Crystal; Space group; Theory; Result
V6WFe5; Immm; r²SCAN; "electrons per atom (filled shells, V 3d) 3.9; band centre from the Fermi level (filled shells, V 3d) -2.25 eV; electrons per atom (filled shells, W 5d) 5.2; band centre from the Fermi level (filled shells, W 5d) -2.62 eV; electrons per atom (filled shells, Fe 3d) 6.7; band centre from the Fermi level (filled shells, Fe 3d) -3.02 eV"
HgCdF2; R-3m; r2SCAN+rVV10; states at Fermi level with spin-orbit coupling 0.09 per eV per atom
V4GaC2As; P-6m2; r²SCAN; "electrons per atom (filled shells, V 3d) 3.9; band centre from the Fermi level (filled shells, V 3d) -2.81 eV; electrons per atom (filled shells, Ga 4s) 1.2; band centre from the Fermi level (filled shells, Ga 4s) -6.53 eV; electrons per atom (filled shells, Ga 4p) 2.3; band centre from the Fermi level (filled shells, Ga 4p) -3.30 eV"
ScAgAl2; Pnma; r²SCAN; "elastic constant (C11) 152 GPa; elastic constant (C12) 55.2 GPa; elastic constant (C13) 67.7 GPa; elastic constant (C22) 166 GPa; elastic constant (C23) 61.5 GPa; elastic constant (C33) 166 GPa"